Computed values

According to rev-vdW-DF2//r²SCAN+rVV10, the removal of one surface atom as SiBr2(g) on Si(111) with one H on every top Si atom after H→Br exchange of 5.2 per nm² (periodic surface cell, 1.15 nm² in area) (remark: not checked against measurements; an upper bound) has a removal energy of the most easily removed site found, with surface species providing any ligands of 5.32 eV.